DFT results

anti-CdCl2-type Cs2O (R-3m), (11-20) surface, 10.3 Å film by HSEsol → electron affinity 1.1 eV [observed: Cs2O (R-3m): electron affinity 0.6 eV (approximate)]
Cs2LiVS4 (Fddd), (100) surface, 7.3 Å film by HSEsol → electron affinity 3.6 eV
NaGeI₃ (P2₁/m, #11), free-standing 2D crystal, 2-layer by r2SCAN+rVV10 → electron affinity 3.3 eV
CdHgSeTe(112̄0) (P3m1, #156), 6.8 Å slab by HSEsol → electron affinity 3.9 eV